DFT results

## Cu2Tl2STe3 (space group C2)
MACE-MPA-0 (machine-learned potential) results
bulk modulus: 39 GPa